First-principles data

Within r2SCAN+rVV10, the band of the bend of NH bonded to two Si (mixed with the Si-N stretch of NH2 bonded to Si; the 3rd highest in wavenumber of 3 such; one mode per cell) at the reacting site after the step N-H* + SiMe2(NMe2)2 → N-SiMe2(NMe2)* + HNMe2 on β-Si$_3$N$_4$(0001) with NH$_2$ and NH coverages of 6.0 and 6.0 nm⁻² (cell area 1.5 nm²) (remark: the product may have lower forms) is found to have a share of the named motion in the band of 58 %.